DFT results

| crystal | symmetry | functional | O c-axis RMS displacement at 298 K [Å] | rms displacement of O perpendicular to c at 298 K [Å] |
|---|---|---|---|---|
| Ba3SrBiO6 | R-3 | r²SCAN | 0.105 | 0.123 |